## a-HfO2 with an OH site density of 6.7 sites/nm², (cyclopentadienyl)tris(dimethylamido)hafnium adsorbed on a full inhibitor layer of HCOOH (bound by HCOOH + OH* → CHO2* + H2O; 6.7 per nm²), less one molecule per cell,, 1.19 nm² cell
r²SCAN+rVV10 results
remark: one patch of a glass that a learned potential made
shortest distance from the molecule's H to the surface's Hf: 3.33 Å
height of the precursor's Hf above the undisturbed layer's top heavy atom: 2.0 Å
net Bader charge of the adsorbed molecule: 0.05 e